1. rhombohedral ordered Mg0.5Zn0.5SnO3 in R3: PBEsol total (electronic + ionic) dielectric constant 12.7